| formula | method | remark | Δ$_{r}$E for separately adsorbed species [eV] |
|---|---|---|---|
| the reaction Al(CH3)3F* → Al(CH3)3* + F* on Ru(0001) | optB88-vdW//rev-vdW-DF2 | this method puts whole depositions too far uphill; a bond is so stretched that an adsorbate may be little more than its pieces; a pose with a barely broken bond is lower | 1.41 |